First-principles data

VMn₅Ga₄ (space group P4/mmm), (110) facet, t_film = 8.0 Å
functional: GGA-PBEsol
remark: doubtful
net spin moment: 1.09 Bohr magnetons per atom

Cr₂CoGe (space group F-43m)
functional: GGA-PBEsol
remark: doubtful
reflectance (589 nm): 65.59 %
index of refraction at 589 nm: 4.843
Im(ñ) at 589 nm: 4.707
index of refraction at 193 nm: 1.440
Im(ñ) at 193 nm: 2.051

Pd₃PtGe₂ (space group C2/c), (001) facet, t_film = 3.8 Å
functional: GGA-PBEsol
mean density of states in a window of roughly ±0.2 eV centred on EF: 0.399 states/eV per atom

TiTaMo₂ (space group P4mm), point defect Hᵢ (q = 0), 32-atom host supercell
functional: HSE06
mean density of states in a window of roughly ±0.4 eV centred on EF: 0.760 states/eV per atom